Calculated properties

formula & space group & case & functional & surface energy σ [J/m^2] \\
\hline
La$_2$YLuO$_6$(11$\bar{2}$0) surface & P3m1 & 7.6 Å thick & MACE-MPA-0 (machine-learned potential) & 1.0 \\